Calculated properties

Within rev-vdW-DF2, the Si-terminated tetragonal WSi2(112) surface with one Si atom at 4.4 Å depth replaced by Sc is found to have a h_Sc above the clean-surface top atomic plane of -4.11 Å, an off-center displacement of Sc of 0.30 Å, a nearest Sc–W separation of 2.63 Å, a nearest Sc–Si separation of 2.66 Å, a Bader effective charge of Sc of 1.27 e and a max. host atom displacement of 0.33 Å. Within rev-vdW-DF2, Ni(111) (FM state) with Sc on one Ni site 4.0 Å deep is found to have a h_Sc above the clean-surface top atomic plane of -3.94 Å, an off-center displacement of Sc of 0.07 Å, a nearest Sc–Ni separation of 2.50 Å, a Bader effective charge of Sc of 1.32 e, a change in slab magnetic moment Δμ of -3.0 Bohr magnetons and a max. host atom displacement of 0.14 Å. Sc in place of one Mo atom in the top plane of the stepped Mo(321) surface was studied in rev-vdW-DF2, where its h_Sc above the clean-surface top atomic plane equals 0.37 Å, its off-center displacement of Sc equals 0.38 Å, its nearest Sc–Mo separation equals 2.81 Å, its Bader effective charge of Sc equals 1.08 e and its max. host atom displacement equals 0.10 Å. Sc in place of one Ti atom in the top plane of the Si/Ti-terminated C54-TiSi2(131) surface (axes a < b < c) was studied in rev-vdW-DF2, where its h_Sc above the clean-surface top atomic plane equals 0.21 Å, its off-center displacement of Sc equals 0.26 Å, its nearest Sc–Si separation equals 2.67 Å, its nearest Sc–Ti separation equals 3.24 Å, its Bader effective charge of Sc equals 1.33 e and its max. host atom displacement equals 0.10 Å.